First-principles data

At the r2SCAN on HSE06 geometries level, a gold substitutional next to a sulfur substitutional in Si (charge +1, spin 1, about C3v symmetry, nucleus: Si with 3 Si at 2.33 to 2.34 Å and 1 Au at 2.40 Å, 2.4 Å from the atom with the most spin, mean of 3 alike) (remark: the ground state is unsure; the isotropic part lacks core polarization) shows an isotropic HFCC of ²⁹Si of -50.3 MHz and an anisotropic part b of the silicon-29 hyperfine interaction (where A∥ = a + 2b) of -14.4 MHz. According to DD-PBE0 on HSE06 geometries, a beryllium-on-silicon substitution next to a fluorine-on-carbon substitution in 4H-SiC in P63mc (4H polytype, charge 0, spin 1/2, on the hexagonal site of Si and the quasi-cubic site of C, about C1 symmetry, nucleus: Si with 4 C at 1.84 to 1.91 Å, 3.12 Å from the atom with the most spin) (remark: this charge is never the stable one; the isotropic part lacks core polarization) has an isotropic HFCC of ²⁹Si of -76.3 MHz and an anisotropic part b of the silicon-29 hyperfine interaction (where A∥ = a + 2b) of -1.30 MHz. According to HSE06, a hafnium-on-silicon substitution next to a hafnium-on-silicon substitution in β-Si3N4 (charge -1, spin 1/2, about C1 symmetry, nucleus: Si with 4 N at 1.67 to 1.76 Å, 2.99 Å from the atom with the most spin) (remark: the isotropic part lacks core polarization) has an isotropic HFCC of ²⁹Si of -11.3 MHz and an anisotropic part b of the silicon-29 hyperfine interaction (where A∥ = a + 2b) of -0.40 MHz.